With r2SCAN, we obtain for Zr₃MnAl₃Ge₂ [P6̄2m] an avg. spin mag. moment per Mn (own + induced) of 0.99 μB. Calculations on Cu₂Au₂Sn [P4/mbm] with r2SCAN yield a Vzz(Au) of 10.2 ×10²¹ V/m² and an Au quadrupolar asymmetry parameter ηQ of 0.81. With HSE06 + spin-orbit coupling, we obtain for ScAl₃C₃ [P6₃/mmc] a Seebeck tensor component Saa at 600 K without doping of -510 μV K⁻¹, a Seebeck tensor component Saa at 900 K without doping of -384 μV K⁻¹, a Seebeck coefficient Sc of the undoped material at 600 K of 489 μV K⁻¹ and a Seebeck coefficient Sc of the undoped material at 900 K of 357 μV K⁻¹. With r2SCAN, we obtain for Sr₂Si₂O₅(OH)₂·H₂O [Fdd2] (absolute temperature 300 K) a heat-capacity-weighted anharmonic phonon linewidth as a percentage of frequency of 2.9. Calculations on ScCrMn [I2₁2₁2₁] with r2SCAN + spin-orbit coupling yield a magnetic anisotropy energy density of 0.055 MJ/m³ and an E_MAE of 0.0093 meV per magnetic atom. Calculations on Au-197 Moessbauer spectrometry of CaYAuTe₃ [Cmcm] with r2SCAN+rVV10 yield a quadrupole splitting (QS) at the Au site of 0.88 mm/s, a Vzz(Au) of 7.86 ×10²¹ V/m² and an Au quadrupolar asymmetry parameter ηQ of 0.60. With r2SCAN, we obtain for Rb2BiF6 [P21/c] a density-of-states mass of conduction electrons of 7.5 m_0, an effective density of states for electrons at T = 300 K of 5.1e+20 per cm³, a spacing of the two lowest conduction bands in the spin channel of the CBM of 0.00 eV and a hole effective density of states (Nv) at 300 K of 1.3e+21 per cm³. With r2SCAN + spin-orbit coupling, we obtain for holes in the valence band of ThB₂O₅ [C2/c] a highest power factor normalised by the relaxation time at 900 K of 59 ×10¹⁰ W/(m K² s). Calculations on Ca2Ir3Sn [R-3m] with r2SCAN yield a Vzz(Ir) of -22.4 ×10²¹ V/m² and an Ir quadrupolar asymmetry parameter ηQ of 0.18. With r2SCAN + spin-orbit coupling, we obtain for tricobalt boride [Cmcm] an orbital moment μL of B for b-axis magnetisation of -0.002 μB and an orbital moment of B for a-axis magnetisation of -0.001 μB. Calculations on Ir-193 Moessbauer spectrometry of Sr₃IrC₄ [C2/m] with r2SCAN yield a quadrupole splitting (QS) at the Ir site of -10.91 mm/s, a Vzz(Ir) of -70.3 ×10²¹ V/m² and an Ir quadrupolar asymmetry parameter ηQ of 0.19. Calculations on La₄Rh₃Au [Pmm2] with r2SCAN yield a Vzz(Au) of 21.8 ×10²¹ V/m², an Au quadrupolar asymmetry parameter ηQ of 0.23, a magnitude of the Au quadrupole coupling constant of 289 MHz and a highest-frequency Au NQR line of 146 MHz. With r2SCAN with HSE06 band edges, we obtain for Mg on In's site in Ba2InGaO5 [Imma] (in the growth that favours it most) a defect formation energy E^f for a mid-gap Fermi level of 0.24 eV. With r2SCAN + spin-orbit coupling, we obtain for ScMnCuSi₂ [I4̄m2] a Mn orbital moment for magnetization along the c axis of 0.010 μB and an orbital moment of Mn for a-axis magnetisation of 0.016 μB. With r2SCAN + spin-orbit coupling, we obtain for PdGeS₃ [C2/m] (remark: The undoped crystal's own electrons and holes change the coefficient by 10 μV/K or more up to 10¹⁸ per cm³ at 900 K, and the second set's often at heavier doping and lower temperature too. Those values hang on the gap, and on giving electrons and holes the same relaxation time. r2SCAN usually makes a gap too narrow. HSE06 gives these bands a gap of 2.22 eV) a conductivity-to-relaxation-time ratio (undoped, most conductive direction, 600 K) of 2.8e-05 ×10¹⁸ per Ω m s and a relaxation-time-normalized conductivity at 600 K (undoped, second-highest principal value) of 2.1e-05 ×10¹⁸ per Ω m s. With r2SCAN+rVV10, we obtain for the 197Au Mössbauer spectrum of K5AuO2I2 [Pbam] a quadrupole splitting (QS) at the Au site of -5.85 mm/s, a Vzz(Au) of -55.0 ×10²¹ V/m² and an Au quadrupolar asymmetry parameter ηQ of 0.12. With r2SCAN, we obtain for Y₂BiO₂ [I4/mmm] a luminous transmittance of a 10 nm thick film of 84 %. Calculations on kosmochlor (NaCrSi₂O₆) with r2SCAN + spin-orbit coupling yield a magnetic anisotropy energy density of 0.051 MJ/m³ and an E_MAE of 0.034 meV per magnetic atom. With r2SCAN, we obtain for Mg₂Pt₃Ge [R3̄m] a Vzz(Pt) of 22.9 ×10²¹ V/m² and a Pt quadrupolar asymmetry parameter ηQ of 0.89. With HSE06, we obtain for an Ag substitutional on Ta in glassy Ta₂O₅ (mean across sites) (remark: this method failed its lab check; a learned potential made the glass) an ε(−/2−) − Ev of 2.18 eV, an Ec − ε(−/2−) of 2.70 eV, an ε(2−/3−) − Ev of 2.10 eV, an Ec − ε(2−/3−) of 2.78 eV, an ε(3−/4−) − Ev of 2.48 eV and an Ec − ε(3−/4−) of 2.41 eV. With r2SCAN, we obtain for CrIr₄Ga₃ [P4/mmm] a magnitude of the Ir quadrupole coupling constant of 65.5 MHz and a highest-frequency Ir NQR line of 32.9 MHz. Calculations on Sc₃CrRu₄ [P4/mmm] with r2SCAN + spin-orbit coupling yield an orbital moment μL of Cr for b-axis magnetisation of 0.006 μB and an orbital moment of Cr for a-axis magnetisation of 0.002 μB. Calculations on MnIrSe4 [P2/m] with r2SCAN + spin-orbit coupling yield a magnetic anisotropy energy density of 0.23 MJ/m³ and an E_MAE of 0.17 meV per magnetic atom. With r2SCAN, we obtain for Y₂IrCu₃Ga₄ [P4̄m2] a Vzz(Ir) of -13.6 ×10²¹ V/m², an Ir quadrupolar asymmetry parameter ηQ of 0.00, a magnitude of the Ir quadrupole coupling constant of 268 MHz and a highest-frequency Ir NQR line of 134 MHz.